Calculated properties

Crystal; Symmetry; Theory; Remark; Result
YbNp(PO₄)₂; #5; r2SCAN meta-GGA; -; magnetic moment per atom 0.25 μB per atom
Co₂MnSi (cobalt manganese silicide); #123; r2SCAN meta-GGA; -; "magnitude of CQ(Mn) 30.9 MHz; position of the highest-frequency peak in the manganese NQR spectrum 9.27 MHz; zz component of the Si electric-field-gradient tensor in its principal axis system 2.04 ×10²¹ V/m²; Si quadrupolar asymmetry parameter ηQ 0.00"
PdTeI; #131; r2SCAN+rVV10; metallic, and in good metals electrons carry most of the heat; "κe at 300 K (Wiedemann–Franz, r2SCAN) 11 W/mK; B/G ratio 1.79; speed of sound (longitudinal) 2.85 km s⁻¹; vt 1.61 km s⁻¹; vm 1.80 km s⁻¹; Debye temperature (ΘD) 173 K; κph,min 0.36 W/mK"
KYbFeO₃ (potassium ytterbium iron oxide); #63; HSE06 hybrid DFT; -; calculated Eg^dir 2.41 eV